1. Gd-doped polar orthorhombic HfO2 (Pca2₁) with Gd on 12.5% of cation sites and charge-compensating vacancies on 3.12% of O sites, in-plane cell vectors of the polar phase's (001) plane scaled by -2% biaxial strain, own orientation of lowest energy, one special quasi-random Hf28Gd4O62 cell: HSE06 on r2SCAN+rVV10 geometries (remark: not checked against measurements; 4f levels left out) HOMO energy relative to the polar Pca2_1 film, anion-aligned -0.11 eV, conduction-band offset relative to the polar Pca21 film (anion-aligned) -0.18 eV
2. antipolar Pbca phase of Hf0.5Zr0.5O2 with 12.5% Ti substitution on the cation sublattice, in-plane cell vectors of the polar phase's (001) plane scaled by +2% biaxial strain, own orientation of lowest energy, one special quasi-random Hf14Zr14Ti4O64 cell: HSE06 on r2SCAN+rVV10 geometries (remark: not checked against measurements) HOMO energy relative to the polar Pca2_1 film, anion-aligned -0.01 eV, conduction-band offset relative to the polar Pca21 film (anion-aligned) -0.16 eV
3. polar orthorhombic (Pca21) ZrO2, clamped to the polar phase's (011) plane at +1% biaxial strain, in its own lowest orientation: HSE06 on r2SCAN+rVV10 geometries (remark: not checked against measurements) HOMO energy relative to the polar Pca2_1 film, anion-aligned 0.00 eV, conduction-band offset relative to the polar Pca21 film (anion-aligned) 0.00 eV
4. tetragonal (P42/nmc) HfO2:Er with Er at a cation-site fraction of 6.25% and compensating V_O at an O-site fraction of 1.56%, in-plane cell vectors of the polar phase's (111) plane scaled by 0% biaxial strain, own orientation of lowest energy, one special quasi-random Hf30Er2O63 cell: HSE06 on r2SCAN+rVV10 geometries (remark: not checked against measurements; the tetragonal cell is distorted, and is tetragonal only on average; 4f levels left out) HOMO energy relative to the polar Pca2_1 film, anion-aligned -0.08 eV, conduction-band offset relative to the polar Pca21 film (anion-aligned) 1.13 eV
5. polar orthorhombic (Pca21) HfO2 with Gd on 6.25% of the cation sites and compensating vacancies on 1.56% of the O sites, clamped to the polar phase's (111) plane at 0% biaxial strain, in its own lowest orientation, one quasi-random Hf30Gd2O63 cell: HSE06 on r2SCAN+rVV10 geometries (remark: not checked against measurements; 4f levels left out) HOMO energy relative to the polar Pca2_1 film, anion-aligned 0.00 eV, conduction-band offset relative to the polar Pca21 film (anion-aligned) 0.00 eV
6. P21/c monoclinic phase of HfO2 with La dopants at 6.25% of cation sites and charge-neutralizing O vacancies at 1.56% of sites, in-plane cell vectors of the polar phase's (001) plane scaled by -1% biaxial strain, own orientation of lowest energy, one special quasi-random Hf30La2O63 cell: HSE06 on r2SCAN+rVV10 geometries (remark: not checked against measurements) HOMO energy relative to the polar Pca2_1 film, anion-aligned -0.03 eV, conduction-band offset relative to the polar Pca21 film (anion-aligned) 0.08 eV